DFT results

| compound | space group | case | method | result |
|---|---|---|---|---|
| Hf₂N₂Te | Immm, orthorhombic | - | DFT-r2SCAN | magnetic moment 0.00 μB/atom |
| ordered Hf₀.₇₅Zr₀.₂₅O₂ | P4̄2m, tetragonal | - | DFT-PBEsol | magnetic moment 0.00 μB/atom |
| BiLiS₂ | R3̄m, rhombohedral | - | G0W0 with spin-orbit coupling | calculated band gap 1.47 eV |
| Cu₃Na₆O₁₂SnTi₂ | C2/m, monoclinic | - | r2SCAN+U | volume 10.9 Å³/atom |
| CsTaI6 | C2/c | (133) surface | r2SCAN+rVV10 | surface energy 0.17 J/m2 |
| SnTa2MoSe3S3 | P-1 | - | DFT-HSE06 | calculated least direct gap 1.20 eV |
| Hf₇N₁₆Y₈Zn | R3̄m, rhombohedral | - | DFT-r2SCAN | bulk modulus 215 GPa |
| BaSc2Te4 | Pnma | - | DFT-r2SCAN | density 5.39 g/cm³; energy above competing phases -23 meV/atom; cohesive energy 4.39 eV/atom |